First-principles data

Task: estimate the PBEsol+DMFT at 600 K with a fixed double counting result for Cr3GeN (space group P-42_1m, no. 113).
Answer: DMFT magnetic-ion character of the band-edge states (lesser of the two edge values, 0 if there is no gap or a broad band defines it) 0.00 %

Q: What does PBEsol+DMFT at 600 K with a fixed double counting give for Ti4VN4 (space group I4/m, no. 87) (double counting: fixed, bands: pbesol, kelvin: 600)?
A: The DMFT magnetic-ion character of the band-edge states (lesser of the two edge values, 0 if there is no gap or a broad band defines it) is 0.00 %.

Q: What does PBEsol+DMFT at 600 K with U = 6.6 eV and a fixed double counting give for Fe3Al2Ge4 (space group Cmcm, no. 63) (u: 6.6, double counting: fixed, bands: pbesol, kelvin: 600)?
A: The DMFT magnetic-ion character of the band-edge states (lesser of the two edge values, 0 if there is no gap or a broad band defines it) is 0.00 %.

Q: What does PBEsol+DMFT at 600 K give for Fe9O10 (space group P-1, no. 2)?
A: The DMFT magnetic-ion character of the band-edge states (lesser of the two edge values, 0 if there is no gap or a broad band defines it) is 85 %.

Task: estimate the PBEsol+DMFT at 600 K with a fixed double counting result for Co3Al2Ge2 (space group Immm, no. 71).
Answer: DMFT magnetic-ion character of the band-edge states (lesser of the two edge values, 0 if there is no gap or a broad band defines it) 0.00 %

Task: estimate the PBEsol+DMFT at 600 K result for theta-TaN (space group P-6m2).
Answer: DMFT magnetic-ion character of the band-edge states (lesser of the two edge values, 0 if there is no gap or a broad band defines it) 0.00 %

Q: What does PBEsol+DMFT at 600 K with a fixed double counting give for MnPt7 (space group Fm-3m)?
A: The DMFT magnetic-ion character of the band-edge states (lesser of the two edge values, 0 if there is no gap or a broad band defines it) is 0.00 %.

Q: What does PBEsol+DMFT at 600 K with a fixed double counting give for ZrFe6Ga6 (space group Immm, no. 71)?
A: The DMFT magnetic-ion character of the band-edge states (lesser of the two edge values, 0 if there is no gap or a broad band defines it) is 0.00 % and the site-averaged persistent magnetic moment μ_Fe in DMFT is 1.49 Bohr magnetons.